Calculated properties

According to PET-OMAD-S (machine-learned potential), KYIn2Cl6 (R3) has a V/N of 32.2 Å³/atom.